{"compound": "SiHF2* dissociation to SiF2* + H* at the (100) surface of iridium", "method": "harmonic transition-state theory on rev-vdW-DF2", "remark": "this method missed its lab check on barriers; the saddle is mainly another motion than the bond's breaking", "log10(kf/s⁻¹) at 200 °C": 12.1, "log10(kf/s⁻¹) at 300 °C": 12.1, "log10(kf/s⁻¹) at 400 °C": 12.2, "log10 of the reverse rate coefficient in s⁻¹ per surface site at 300 °C, for unit coverages of the reacting species": 1.1}
{"compound": "reaction RhO(MeCp)* → RhO* + (MeCp)* on Rh(100)", "method": "harmonic transition-state theory on r²SCAN+rVV10//rev-vdW-DF2", "remark": "the same calculation in rev-vdW-DF2 missed its lab check on barriers; a bond is so stretched that an adsorbate may be little more than its pieces", "log10(kf/s⁻¹) at 200 °C": 6.4, "log10(kf/s⁻¹) at 300 °C": 7.5, "log10(kf/s⁻¹) at 400 °C": 8.2}
{"compound": "bond-breaking step that turns adsorbed CH2NC into adsorbed CHNC plus hydrogen adatom on Al/Ru-terminated RuAl(110)", "method": "harmonic transition-state theory on rev-vdW-DF2", "remark": "this method missed its lab check on barriers; the barrier may be far too high, as the path may not begin at the reactant's lowest pose", "log10(kf/s⁻¹) at 200 °C": 7.9, "log10(kf/s⁻¹) at 300 °C": 8.6, "log10(kf/s⁻¹) at 400 °C": 9.1, "log10 of the reverse rate coefficient in s⁻¹ per surface site at 300 °C, for unit coverages of the reacting species": 7.2}
{"compound": "reaction cyclo[C(CHC)CCCHCH]* → cyclo[CCCCHCH]* + CHC* on Ru(10-15) precovered with 8.9 O per nm²", "system": "1.35 nm² cell", "method": "harmonic transition-state theory on RPBE//rev-vdW-DF2", "remark": "the layer rearranges into a higher form than its reference, and a lower one may exist; the search may have missed a lower arrangement of the layer", "log10(kf/s⁻¹) at 200 °C": -1.7, "log10(kf/s⁻¹) at 300 °C": 0.9, "log10(kf/s⁻¹) at 400 °C": 2.8, "log10 of the reverse rate coefficient in s⁻¹ per surface site at 300 °C, for unit coverages of the reacting species": 4.6}